First-principles data

formula	symmetry	functional	result
BiLa2Pt2	No. 127	r2SCAN+rVV10	plasma energy 3.95 eV; v_F,rms 5.31 ×10⁵ m/s; resistivity–mean free path product (ρλ) 18.0 ×10⁻¹⁶ Ω m²; plasma frequency along the direction where it is lowest 3.59 eV; ħω_p (max) 4.59 eV; resistivity–mean free path product along the best axis 14.4 ×10⁻¹⁶ Ω m²
BiPd6Sr12	No. 204	r²SCAN	PDOS(E_F) of strontium 4d orbitals per eV per atom of Sr 0.60; PDOS(E_F) of palladium 4d orbitals per eV per atom of Pd 0.11; PDOS(E_F) of bismuth 6s orbitals per eV per atom of Bi 0.015; PDOS(E_F) of bismuth 6p orbitals per eV per atom of Bi 0.32
Li5O4Sb	No. 11	HSE06	calculated direct gap E_g^dir 4.43 eV; calculated E_g (with SOC) 4.08 eV; calculated minimum direct band gap with spin-orbit coupling 4.42 eV
SrCo2(PO4)2·2H2O	No. 12	r2SCAN+U shifted to the HSE06 gap	energy at which direct absorption first reaches 1 per micrometre 5.02 eV; calculated absorption onset energy minus bandgap 0.40 eV; energy at which direct absorption first reaches 10 per micrometre 6.96 eV; absorption coefficient at 589 nm from direct transitions 0.00 per μm; ideal solar cell efficiency for a 0.5 μm thick absorber with direct absorption only 0.0 %
Ni2P3Zr2	No. 12	r²SCAN	L* 74; a* 0.00; CIELAB b* (+ yellow, − blue) 1; C*_ab 1
Ca6Cu2Rh	No. 14	r²SCAN	E_form -0.11 eV atom⁻¹
Ba4Cl2PdPt	No. 10	r2SCAN+rVV10	imaginary part of the interband dielectric function at 0.5 eV 0.13; imaginary part of the interband dielectric function at 0.75 eV 4.6; imaginary part of the interband dielectric function at 1 eV 7.7; imaginary part of the interband dielectric function at 1.25 eV 3.5; imaginary part of the interband dielectric function at 1.5 eV 1.6; imaginary part of the interband dielectric function at 2 eV 4.0
AsLa3Sn	No. 62	r2SCAN+rVV10	electric field gradient V_zz at Sn -4.38 ×10²¹ V/m²; η of the EFG at Sn 0.99; electric field gradient V_zz at As 5.78 ×10²¹ V/m²; η of the EFG at As 0.31; As NQCC (absolute value) 43.4 MHz; highest ν_NQR(As) 22.1 MHz